DFT results

| Compound | Symmetry | System | Theory | Remark | Result | observed |
|---|---|---|---|---|---|---|
| ilmenite TiNiO3 | - | +2% strain applied along the [0001] axis | vdW-DF2 | - | maximum local spin moment 1.538 Bohr magnetons | unstrained TiNiO3 (ilmenite, R-3): ordered moment = 2.25 μB (for Ni) |
| WLu6O12 | R-3 | - | GGA-PBEsol | - | V/N 12.7 Å3/atom | - |
| Cs2KVBr6 | Fm-3m | - | LDA | doubtful: the average over energy may be far from the value at the Fermi level itself, and can even change the other way | density of states N(E) averaged over approximately E_F ± 0.2 eV 0.769 states/eV per atom | - |
| ordered In0.25Al0.75P | I4/mmm | - | GGA-PBEsol | - | compression modulus 101 GPa | - |